First-principles data

Crystal, System, Functional, Remark, Result
clean Si0.25Ge0.75(001)-2×1, "band of the wag of SiH2 bonded to two Si (mixed with the twist of SiH2 bonded to two Si; one mode per cell) at the reacting site after the step Si2H6(g) → Si2H5* + H* (at the two atoms of one dimer (bare Si and bare Si)), 2.5 nm² cell", r2SCAN+rVV10, "not checked against measurements; this method's intensities are noisy on Si and Ge, and weak ones by twofold or more; the product may have lower forms", "integrated IR absorption intensity per cell, polarised along the surface normal 3.1 km/mol"
OH-terminated amorphous SiO2 (4.1 OH nm⁻²), "band of the scissor of CH2 bonded to C and N (mixed with the antisymmetric deformation of CH3 bonded to C; the lower in wavenumber of 2 such; one mode per cell) at the reacting site before the step O-H* + O-Hf(NEtMe)3* → (O)2Hf(NEtMe)2* + HNEtMe (earlier: Hf(NEtMe)4 binds at O-H and loses NEtMe as HNEtMe), 1.5 nm² per periodic cell", DFT (PBEsol), "not checked against measurements; one small patch, and a learned potential made the glass; rough, from few k-points", "IIR per cell (in-plane, x + y) 4.1 km/mol"
bare monoclinic HfO2(-111), "band of the symmetric C-H stretch of CH3 bonded to Si (3 modes per cell) at the reacting site after the step SiMe3(NMe2) → SiMe3* + NMe2*, 1.3 nm² cell", r2SCAN+rVV10, not checked against measurements; the product may have lower forms, "integrated IR absorption intensity per cell, polarised along the surface normal 2.1 km/mol"
"α-Al2O3(0001) (hydroxylated, bridging OH: 15.3 nm⁻²)", "band of the O-H stretch of OH bonded to two Al (the lower in wavenumber of 2 such; 3 modes per cell) at the reacting site before the step O-H* + MoF6 → O-MoF5* + HF, 1.4 nm² per periodic cell", DFT (PBEsol), not checked against measurements, "integrated IR absorption intensity per cell, polarised along the surface normal 21 km/mol"
β-Si3N4(0001) covered with NH2 (6.0 nm⁻²) and NH (6.0 nm⁻²), "band of the rock of NH2 bonded to Si (3 modes per cell) at the reacting site before the step N-H* + HfCp(NMe2)3 → N-Hf(C5H5)(NMe2)2* + HNMe2, 1.5 nm² per periodic cell", DFT (PBEsol), "not checked against measurements; rough, from few k-points", "IIR per cell (in-plane, x + y) 310 km/mol"
otherwise hydrogen-saturated 2×1 silicon (001) surface, "band of the antisymmetric Si-H stretch of SiH3 bonded to Ge (2 modes per cell) at the reacting site after the step SiH3CH3(g) → SiH3* + CH3* (at the two atoms of one dimer (bare Ge and bare Ge)), 2.4 nm² per periodic cell", DFT (PBEsol), "not checked against measurements; the product may have lower forms; rough, from few k-points", "IIR per cell (in-plane, x + y) 180 km/mol"
Ge(110) with adsorbed H covering the rest of the surface, "band of the Ge-H stretch of GeH bonded to three Ge (2 modes per cell) at the reacting site before the step Si2H6(g) → Si2H5* + H* (at two bonded surface atoms (bare Ge and bare Ge)), 1.4 nm² per periodic cell", rev-vdW-DF2, not checked against measurements, "integrated IR absorption intensity per cell, polarised along the surface normal 31 km/mol"
clean Si0.5Ge0.5(001)-2×1, "band of the Si-Ge stretch of GeH3 bonded to Si (mixed with the motion of the slab's own bonds; one mode per cell) at the reacting site after the step GeH4(g) → GeH3* + H* (at the two atoms of one dimer (bare Si and bare Si)), 2.5 nm² per periodic cell", DFT (PBEsol), "not checked against measurements; the product may have lower forms; rough, from few k-points", "IIR per cell (in-plane, x + y) 0.4 km/mol"
hydroxylated bixbyite In2O3(111) surface with 3.4 bridging OH/nm², "band of the antisymmetric Mo-O stretch of O bonded to In and Mo (2 modes per cell) at the reacting site after the step O-H* + MoO2Cl2 → O-MoO2Cl* + HCl, 1.8 nm² per periodic cell", r2SCAN+rVV10, not checked against measurements; the product may have lower forms, "integrated IR absorption intensity per cell, polarised along the surface normal 5.4 km/mol"